{"formula": "La₃Y₃ScSe₈", "sg": "R3̄m", "case": "neutral antisite Sc on the La sublattice, 30 atoms per supercell", "xc": "WC", "density of states within about 0.4 eV of the Fermi energy [states/eV per atom]": 0.545}
{"formula": "Ti₃MoGa₂", "sg": "P4/mmm", "xc": "DFT-PBEsol", "second-order elastic constant C33 [GPa]": 199.8, "second-order elastic constant C44 [GPa]": 64.49, "ν (Hill average)": 0.342, "longitudinal wave velocity of the polycrystalline aggregate [km/s]": 5.557, "transverse wave speed cT in a polycrystalline solid [km/s]": 2.724, "Debye characteristic temperature from elastic data [K]": 366.5}
{"formula": "ordered Ba₂PdTe₀.₂₅S₀.₇₅", "sg": "C2/m", "xc": "PET-OMAD-S+D3(BJ) (machine-learned potential)", "transverse wave speed cT in a polycrystalline solid [km/s]": 1.879, "Debye characteristic temperature from elastic data [K]": 196.8}
{"formula": "CuAu-I-type PtMn", "case": "Ag substitutional on Mn, 1-in-16 replacement", "xc": "DFT-r2SCAN", "ΔE_sub [eV]": 1.5}